Simulation summary

Valence-band holes in triclinic SrAg<sub>2</sub>GeSeS<sub>3</sub> (space group No. 1) was studied in HSE06 + SOC, where its Seebeck coefficient at 900 K (doping 1e+18 per cm³) equals 533 μV/K, its Seebeck coefficient at 900 K (doping 1e+19 per cm³) equals 336 μV/K and its Seebeck coefficient at 900 K (doping 1e+20 per cm³) equals 156 μV/K.